DFT results

polar orthorhombic Hf0.5Zr0.5O2 (space group Pca2_1) with 3.12% of the cations replaced by Sr and 3.12% by W (stress-free, one quasi-random Hf15Zr15SrWO64 cell) was studied in r2SCAN+rVV10, where its average effective coordination number of W equals 6.2, its average first-shell bond length of W equals 1.969 Å, its average effective coordination number of O equals 3.3 and its average first-shell bond length of O equals 2.129 Å.

(Ca, W)-codoped t-Hf0.5Zr0.5O2 (P42/nmc) with dopants on 3.12% and 3.12% of cation sites, respectively (stress-free, one quasi-random Hf15Zr15CaWO64 cell) was studied in r2SCAN+rVV10, where its average effective coordination number of W equals 4.2, its average first-shell bond length of W equals 1.828 Å, its average effective coordination number of O equals 3.2 and its average first-shell bond length of O equals 2.128 Å.